We ran the RPA on parting layers (on PBEsol's orbitals, with r²SCAN+rVV10's spacing and relaxation) on Mg2Ga2Se5 in P-3m1 and found that its exfoliation energy in the random phase approximation is 13.3 meV Å⁻².

When ZnC2S2O6F6 in R-3 is calculated with the RPA on parting layers (on PBEsol's orbitals, with r²SCAN+rVV10's spacing and relaxation), the exfoliation energy in the random phase approximation is 4.1 meV Å⁻².

When α-ZrNI is calculated with the RPA on parting layers (on PBEsol's orbitals, with r²SCAN+D4's spacing and relaxation), the exfoliation energy in the random phase approximation is 11.7 meV Å⁻².

When MoTeSe in Pnma is calculated with the RPA on parting layers (on PBEsol's orbitals, with r²SCAN+D4's spacing and relaxation), the exfoliation energy in the random phase approximation is 19.5 meV Å⁻².

When YSeI in Pmmn is calculated with the RPA on parting layers (on PBEsol's orbitals, with r²SCAN+rVV10's spacing and relaxation), the exfoliation energy in the random phase approximation is 9.5 meV Å⁻².

We ran the RPA on parting layers (on PBEsol's orbitals, with r²SCAN+rVV10's spacing and relaxation) on InSnF3 in Cm and found that its exfoliation energy in the random phase approximation is 7.2 meV Å⁻².

When Mg2Ga2Se3S2 in P-3m1 is calculated with the RPA on parting layers (on PBEsol's orbitals, with r²SCAN+rVV10's spacing and relaxation), the exfoliation energy in the random phase approximation is 13.4 meV Å⁻².

When SiSe in Cmc2_1 is calculated with the RPA on parting layers (on PBEsol's orbitals, with r²SCAN+D4's spacing and relaxation), the exfoliation energy in the random phase approximation is 15.2 meV Å⁻².